Computed values

AlCuGa in F4̄3m
functional: MACE-MPA-0 (machine-learned potential)
bulk modulus K: 86 GPa

MoTa₂W₄ in R3̄m
functional: PET-OMat-S (machine-learned potential)
bulk modulus K: 261 GPa

AlNi₂Ru₃ in P3m1
functional: PBEsol
bulk modulus K: 252 GPa

NiPtZnZr in I4̄m2
functional: HSE06
bulk modulus K: 166 GPa

S₄W₂Zn in Fd3̄m
functional: HSE06
bulk modulus K: 125 GPa

Ag₂AuCu in P4/mmm
functional: EAM (force field)
bulk modulus K: 133 GPa

Ag₂InS₄Sc in I4̄
functional: PET-MAD-S 1.6 (machine-learned potential)
bulk modulus K: 54 GPa

Ca2AuP in Fm-3m
functional: PET-MAD-S 1.6 (machine-learned potential)
bulk modulus K: 54 GPa

Al₂Mg₆N in Fm3̄m
functional: HSE06
bulk modulus K: 57 GPa

K3SH in Pm-3m
functional: r2SCAN
bulk modulus K: 20 GPa

CoCrFeSn in F4̄3m
functional: PBEsol
bulk modulus K: 205 GPa

kesterite copper cadmium germanium sulfide in I4̄
functional: PBEsol
bulk modulus K: 79 GPa

AlNY₃ in Pm3̄m
functional: HSE06
bulk modulus K: 94 GPa

CaPd₂Y in P4/mmm
functional: HSE06
bulk modulus K: 61 GPa

Ni2Pt2Al in C2/m
functional: MACE-MPA-0 (machine-learned potential)
bulk modulus K: 194 GPa

NPdV₂ in R3m
functional: PBEsol
bulk modulus K: 237 GPa

AgAu₃Zr₂ in P4mm
functional: PBEsol
bulk modulus K: 157 GPa

HfIn₂Zn in I4̄m2
functional: HISS
bulk modulus K: 91 GPa

Ag₂GeMgSe₄ in I4̄
functional: PET-MAD-S 1.6 (machine-learned potential)
bulk modulus K: 47 GPa

Ru₃Ta₂Y in P4/mmm
functional: PBEsol
bulk modulus K: 179 GPa

CrNi₂Pd in P4/mmm
functional: MACE-MPA-0 (machine-learned potential)
bulk modulus K: 170 GPa

Pd4Ge in Cmmm
functional: PET-OMat-S (machine-learned potential)
bulk modulus K: 144 GPa

ordered Ca₂NBr₀.₅I₀.₅ in R3̄m
functional: PBEsol
bulk modulus K: 58 GPa

Au₃Cr in Pm3̄m
functional: PBEsol
remark: not the ground state
bulk modulus K: 157 GPa

Ge₃MnNi₄ in Im3̄m
functional: PBEsol
remark: not the ground state
bulk modulus K: 171 GPa

LaMgNi2Ga2 in P-3m1
functional: PET-OMat-S (machine-learned potential)
bulk modulus K: 80 GPa

LaO₈V₂Y in I4̄m2
functional: SevenNet-0+D3(BJ) (machine-learned potential)
bulk modulus K: 119 GPa

ordered GaP₀.₅As₀.₂₅Sb₀.₂₅ in P4̄m2
functional: GFN1-xTB (tight binding)
bulk modulus K: 63 GPa

Au₂CuIn₆Pd₃ in R3̄
functional: MACE-MPA-0 (machine-learned potential)
bulk modulus K: 71 GPa

Ga3Al2BAs6 in P3m1
functional: LDA
bulk modulus K: 82 GPa

AlGa₂N₂P in Imm2
functional: PBEsol
bulk modulus K: 140 GPa

Ba3SiSe5 in I4/mcm
functional: PBEsol
bulk modulus K: 38 GPa